When Cl on O's site in amorphous In-Ga-Zn oxide (In:Ga:Zn = 3:1:1) is calculated with DFT-HSE06 (remark: a learned potential made the glass; not checked against measurements; some sites trap no further electrons; some of its traps are shallow in r2SCAN, and may ionise in a larger cell), the standard deviation over sites of the transition level (+1/-1) is 0.36 eV.
When the reaction Cl* + H* → HCl(g) (recombinative desorption) at the two atoms of one dimer (Ge-Cl and Ge-H) on H-terminated Si(001)-(2×1) except at the reaction site (2.36 nm² surface cell) is calculated with rev-vdW-DF2//r2SCAN+rVV10 (remark: not checked against measurements), the reaction energy (to the separated products) is 1.89 eV, the reaction energy (to the adsorbed products, before desorption) is 1.60 eV and the desorption energy of the gaseous product is 0.29 eV.
When Al(C2H5)3/RuAl(100) (Al-terminated, Al precoverage 14.9 nm⁻²) (surface cell area 1.07 nm²) is calculated with optB88-vdW//rev-vdW-DF2 (remark: the same calculation in rev-vdW-DF2 missed its lab check on clean surfaces; an adsorbed state may be short-lived; the layer is metastable), the adsorption energy (negative if bound) is -1.29 eV and the change in adsorption energy from the clean surface (positive if weaker) is 0.40 eV.
When the removal of one surface atom as SiCl4(g) on HCl/Si(100) at a coverage of 5.1 HCl per nm², starting from the clean p(2×2) buckled-dimer surface (1.18 nm² surface cell) is calculated with HSE06//r2SCAN+rVV10 (remark: not checked against measurements; a rebuilt layer, which a real surface needn't reach; an upper bound), the removal energy (at the easiest site found, with any ligands taken from the surface) is 3.56 eV.
When gaseous SnOF (name: fluorooxotin) is calculated with ωB97M-V without VV10//ωB97X-D3(BJ), the dipole moment is 3.47 D.
When aqueous [Ru(C6H5O3)(H2O)4]²⁺ (octahedral, doublet, ligand bound by 1 carbonyl O and 1 phenolic O; ligand, in any protonation state: maltolate) is calculated with B3LYP-D4/C-PCM with no outer waters, the bond length from Ru to the ligand's phenolic O is 1.948 Å, the bond length from Ru to the ligand's carbonyl O is 2.044 Å, the shortest bond length from Ru to water is 2.057 Å and the longest bond length from Ru to water is 2.123 Å.
When a C atom (in C2H6Al; bonded to 3 H and Al; one of 2 alike) of the adsorbed product of the step O-SiMe3* + Al2Me6 → O-Al2Me5* + SiMe4 (earlier: SiMe3(NMe2) binds at O-H and loses NMe2 as HNMe2) on α-cristobalite SiO2(101) with 4.9 single silanols per nm² (coverage 0.61 per nm²) is calculated with r2SCAN on r2SCAN+rVV10 geometries (remark: the product may have lower forms), the Bader charge of C (ground state) is -0.70 e, the Bader charge of C (with the core hole, counting its charge) is -1.35 e, the adsorbate's gain of Bader electrons with the core hole (which overstates the charge transfer) is 0.07 and the range of the initial-state C 1s shifts over the like atoms (highest less lowest) is 0.20 eV.
We ran DFT-PBEsol on wurtzite AlN alloyed with In and Gd at 16.7% and 16.7% of the cation sites, respectively (fully relaxed, single Al32In8Gd8N48 SQS) (remark: the same calculation in r2SCAN+rVV10 missed its lab check) and found that its electromechanical coupling kt² is 7.7 %.
We ran LC-ωPBE-D3(BJ)/SMD//B3LYP-D4 on the aqueous cleavage of the Si-Si bond of SiH2(OH)-SiH2BH3⁻ (a cluster model of boron-doped silicon) by HF (3 further explicit waters, etchant at 1 mol/L, associative path) (remark: this method missed its lab check) and found that its Gibbs energy of the reactant complex relative to the separated reactants (25 °C) is 21.5 kJ/mol, its Gibbs energy of the intermediate relative to the separated reactants (adduct, 25 °C) is 73.3 kJ/mol, its Gibbs energy of the second transition state relative to the separated reactants (Si-Si breaks and H transfer, 25 °C) is 146.2 kJ/mol and its Gibbs energy of the product complex relative to the separated reactants (25 °C) is -82.7 kJ/mol.
When interstitial Al in Al3Ta (space group I4/mmm) (D022 structure) is calculated with PBEsol + defect scattering theory (remark: not checked against measurements; only the initial slope, as a whole at.% may add far less; may not be converged with the cell's size; a host atom left its site as it relaxed; spin-orbit coupling would change it), the residual resistivity in the dilute limit (averaged over directions) is 33.5 μΩ cm per at.%.
When an In atom (bonded to 6 O at 2.10 to 2.30 Å) in non-crystalline In–Ga–Zn oxide with [In]:[Ga]:[Zn] = 1:1:4 (non-defective cell, melt-quench realization 2) is calculated with DFT-r2SCAN (remark: such values missed their lab check, which had only other elements; a learned potential made the glass), the quadrupole coupling C_Q of ¹¹⁵In is -164 MHz and the field-gradient asymmetry η is 0.42.
When P-site Sn at the (111) ISF in InP (space group F-43m, cubic) (q = -1) is calculated with r2SCAN (VASP), the Bader charge of Sn (on the site nearest the fault plane) is -0.3 e, the shortest Sn-In distance (on the site nearest the fault plane) is 2.696 Å, the displacement of Sn off its site (on the site nearest the fault plane) is 0.02 Å, the Bader charge of Sn (far from the fault) is -0.3 e, the shortest Sn-In distance (far from the fault) is 2.695 Å and the displacement of Sn off its site (far from the fault) is 0.00 Å.
When the band of the C-H stretch of CH3 bonded to N (the higher in wavenumber of 2 such; 2 modes per cell) at the reacting site before the step NMe2* + H* → HNMe2 (earlier: HNMe2 dissociates at a bond to H) on clean Ru(0001) surface (cell area 1.0 nm²) is calculated with rev-vdW-DF2 (remark: not checked against measurements), the infrared intensity (per cell, field normal to the surface) is 45 km/mol.
When a Ga atom (neighbours O at 1.82, 1.87, 1.90 and 1.90 Å; nearest metal Ga at 2.99 Å; 5.39 Å from the defect) at an O vacancy holding one H (charge 0; as H on metal; the missing O was bonded to 1 In and 3 Ga; nearest metals Ga at 2.1 Å, In at 2.1 Å, Ga at 2.3 Å, Ga at 2.4 Å and Ga at 3.3 Å) in amorphous indium gallium oxide with an atomic In:Ga ratio of 1:2 is calculated with DFT-r2SCAN (remark: not checked against measurements; a learned potential made the glass; this method's Ga and In couplings were 30 to 70% too small in two measured radicals; the isotropic part lacks core polarization; this form is never the stable one in HSE06), the isotropic ⁶⁹Ga hyperfine coupling is 79.9 MHz, the principal ⁶⁹Ga hyperfine value (smallest in size) is 76.5 MHz, the principal ⁶⁹Ga hyperfine value (middle in size) is 76.7 MHz and the principal ⁶⁹Ga hyperfine value (largest in size) is 86.5 MHz.
When (cyclopentadienyl)tris(dimethylamido)hafnium adsorbed on a full inhibitor layer of trichloro(propyl)silane (bound by Si(nPr)Cl3 → SiC3H7Cl2* + Cl*; 2.0 per nm²), less one molecule per cell, on clean Cu(111) surface (1.48 nm² supercell) is calculated with transition-state theory on r2SCAN+rVV10 (remark: not checked against measurements; the inhibitors move aside, over an unknown barrier; with estimated vibrations), the Arrhenius activation energy of molecular desorption (250 °C) is 1.41 eV, the log10 of the prefactor of molecular desorption in s⁻¹ (250 °C) is 19.1, the log10 of the rate constant of molecular desorption in s⁻¹ (150 °C) is 2.3, the log10 of the rate constant of molecular desorption in s⁻¹ (250 °C) is 5.5 and the log10 of the rate constant of molecular desorption in s⁻¹ (350 °C) is 7.7.
When the decomposition of chemisorbed or physisorbed CoH(PF3)4 to surface-bound Co(PF3)4 and H on Al/Co-terminated CoAl(110) is calculated with optB88-vdW//rev-vdW-DF2 (remark: the same calculation in rev-vdW-DF2 missed its lab check), the activation barrier from the adsorbed reactant is 0.29 eV and the energy of the transition state relative to the gas-phase reactant is -0.44 eV.
When In on Hf's site next to a vacancy of O in monoclinic HfO2 (space group P21/c) (charge 0, spin 1/2, on the O site with 3 Hf at a mean 2.08 Å, about C1 symmetry, nucleus: O with 2 Hf at 2.01 to 2.09 Å and 1 In at 2.12 Å, 2.12 Å from the atom with the most spin) is calculated with DFT-HSE06 (remark: this charge is never the stable one), the principal ¹⁷O hyperfine value (smallest in size) is -34.9 MHz, the principal ¹⁷O hyperfine value (middle in size) is -35.0 MHz, the principal ¹⁷O hyperfine value (largest in size) is -55.2 MHz and the core-polarization part of the isotropic ¹⁷O hyperfine coupling is 5.00 MHz.
We ran RPBE on α-Ti3SiC2 (remark: not checked against measurements) and found that its electron-phonon coupling constant λ is 0.320, its transport electron-phonon coupling constant λ_tr (along a) is 0.358, its transport electron-phonon coupling constant λ_tr (along c) is 0.368 and its logarithmic average phonon energy ω_log is 29.8 meV.
We ran r2SCAN with half a core hole on an O atom (neighbours Ga at 1.87 Å (which has 5 O), Ga at 1.91 Å (4 O), In at 2.19 Å (5 O), In at 2.38 Å (6 O)) in a-InGaZnO4 (quenched, defect-free, sample ID 3, 1 eV broadening applied, energy calibrant: measured ZnO peak) (remark: such values missed their lab check; a learned potential made the glass) and found that its onset of the O K-edge absorption (where the cross-section reaches 0.25 Mb) is 532.49 eV, its centroid of the O K-edge absorption (over 528 to 548 eV) is 539.16 eV, its peak energy of the O K-edge absorption (1st of 2 peaks) is 534.9 eV and its peak energy of the O K-edge absorption (2nd of 2 peaks) is 540.8 eV.
We ran r2SCAN+rVV10 on a Pca2_1 Hf0.5Zr0.5O2 (101) slab in vacuum (8 cation layers) (polar axis c, Hf and Zr in alternate planes, at +3% biaxial strain, with 1 × (OH⁻ added on the positive face and H⁺ added on the negative face) per 39 Å² cell) (remark: not checked against measurements) and found that its mean bond length in cation layer 1 (counted from the polarization's positive face) is 2.097 Å, its mean bond length in cation layer 2 (counted from the polarization's positive face) is 2.127 Å, its mean bond length in cation layer 3 (counted from the polarization's positive face) is 2.152 Å, its mean bond length in cation layer 4 (counted from the polarization's positive face) is 2.152 Å, its mean bond length in cation layer 5 (counted from the polarization's positive face) is 2.155 Å and its mean bond length in cation layer 6 (counted from the polarization's positive face) is 2.149 Å.
We ran ωB97M-V/SMD//B3LYP-D4 with 12 explicit outer waters and a learned potential's vibrations on the aqueous conversion of [Zr(C2H3O2)(OH)(H2O)6]²⁺ (square antiprismatic, singlet, ligand bound by 1 carboxyl O) to [Zr(C2H3O2)(OH)(H2O)5]²⁺ (dodecahedral, singlet, ligand bound by 2 carboxyl O) (balanced by liquid water; ligand, in any protonation state: acetate) (remark: not checked against measurements; unsure by about 10 kJ/mol) and found that its standard Gibbs energy change at 25 °C is 9.0 kJ/mol.
When the exchange of a solute Ru atom with a neighboring Mo vacancy in Mo (space group Im-3m, cubic) (jump vector (0.5, 0.5, 0.5) in fractional coordinates, jump length 2.73 Å) is calculated with DFT-PBEsol (remark: not checked against measurements), the energy barrier is 1.03 eV.
We ran r2SCAN+rVV10 on a parallel bilayer of MoS2 with its upper layer shifted 5/12 of the cell's long diagonal from AbA AbA stacking (sites lettered from the bottom, anions in capitals, AbA BcB is at 1/3) (remark: not checked against measurements) and found that its energy relative to AbA BcB stacking is 8.28 meV per unit cell, its interlayer spacing between the facing atomic planes is 3.165 Å and its electrostatic potential step (vacuum above minus below) is -35.2 mV.
When an O vacancy near the interface of amorphous Al2O3 on amorphous In3GaZn2O8 (0.1 Å into the amorphous In3GaZn2O8 from interface 1, at a site bonded to 1 Al + 1 Ga + 1 In) is calculated with DFT-HSE06 (remark: one site in one model; one charge is only metastable; a lower structure may be missing; this method missed its lab check), the transition level above valence band of amorphous In3GaZn2O8 (+2/+1) is 3.64 eV, the transition level below conduction band of amorphous In3GaZn2O8 (+2/+1) is -1.38 eV, the transition level above valence band of amorphous Al2O3 (+2/+1) is 3.47 eV and the transition level below conduction band of amorphous Al2O3 (+2/+1) is 1.97 eV.
When Ge-doped tetragonal Hf0.5Zr0.5O2 (P42/nmc) with 6.25% of the cation sites substituted (0% biaxial strain relative to the polar phase's (001) plane, lowest-energy orientation for this phase, one Hf15Zr15Ge2O64 SQS cell) is calculated with HSE06 on r2SCAN+rVV10 geometries (remark: not checked against measurements; the tetragonal cell is distorted, and is tetragonal only on average), the calculated band gap (counting any defect levels) is 6.0 eV.
We ran scalar-relativistic r2SCAN on an isolated pair of neutral K and Ag atoms (lowest electronic state found, spin-unrestricted) and found that its net number of unpaired spins (1.4 Å apart) is 0.00, its net number of unpaired spins (1.5 Å apart) is 0.00, its net number of unpaired spins (1.6 Å apart) is 0.00, its net number of unpaired spins (1.8 Å apart) is 0.00, its net number of unpaired spins (2 Å apart) is 0.00 and its net number of unpaired spins (2.2 Å apart) is 0.00.
When the calcium–palladium neutral-atom pair in isolation (lowest electronic state found, relative to the separated-atom limit) is calculated with scalar-relativistic LDA (remark: not checked against measurements), the interaction energy (2 Å apart) is -3.134 eV.
We ran ωB97M-V/SMD//B3LYP-D4 on aqueous Si-O scission with H2SO4 as the etching species (Si(OH)3-OSi(OH)3 cluster for SiO2) (3 additional explicit water molecules, 1 M preassociated etchant, associative pathway) (remark: this method missed its lab check) and found that its Gibbs energy barrier at 25 °C (largest rise from the reactants or any minimum reached first) is 63.5 kJ/mol and its log10 of the Eyring rate per bond in s⁻¹ (25 °C, 1 mol/L of preassociated etchant) is 1.7.
We ran harmonic transition-state theory on r2SCAN+rVV10//rev-vdW-DF2 on the conversion of adsorbed CCHCHO and adsorbed oxygen into adsorbed CCHCO and adsorbed OH on Ir(111) (remark: the same calculation in rev-vdW-DF2 missed its lab check on barriers) and found that its log10 of the forward rate constant in s⁻¹ (200 °C, per site at unit coverages) is -6.6, its log10 of the forward rate constant in s⁻¹ (300 °C, per site at unit coverages) is -2.9, its log10 of the forward rate constant in s⁻¹ (400 °C, per site at unit coverages) is -0.3 and its log10 of the backward rate constant in s⁻¹ (300 °C, per site at unit coverages) is -1.8.
We ran r2SCAN+rVV10 on rutile TiO2 with 2 Al_Ti and 1 V_O per 16-f.u. cell ((100) epilayer commensurately strained on RuO2, most stable atomic arrangement identified, sp. gr. P1, crystallographic axes of ideal rutile) (remark: this method missed its lab check; the rutile cell can't hold a distortion that may lower it; the cell is polar, so this may be a frozen ferroelectric's response; r2SCAN+rVV10 missed a lab check of how strain shifts anatase's soft mode; undoped rutile TiO2 comes out much too soft) and found that its soft-mode frequency along a is 73 cm-1, its soft-mode frequency along b is 73 cm-1, its soft-mode frequency along c is 91 cm-1, its soft-mode share of the ionic permittivity along a is 0.12, its soft-mode share of the ionic permittivity along b is 0.12 and its soft-mode share of the ionic permittivity along c is 0.32.
When the gas-phase dissociative ionization e⁻ + HfF2(NMe2) → HfF(NMe2)⁺ + F + 2 e⁻ is calculated with B2GP-PLYP-D3(BJ)//ωB97X-D3(BJ) (remark: not checked against measurements), the thermochemical threshold energy at 0 K is 13.19 eV.
We ran r2SCAN+rVV10 on monoclinic (P21/c) ZrO2 with Y on 12.5% of the cation sites and compensating vacancies on 3.12% of the O sites, with the dopants filling adjacent cation planes in turn, normal to the polar phase's a axis (no external stress, supercell composition Zr28Y4O62) (remark: not checked against measurements) and found that its Hill bulk modulus is 181 GPa and its Hill shear modulus is 84 GPa.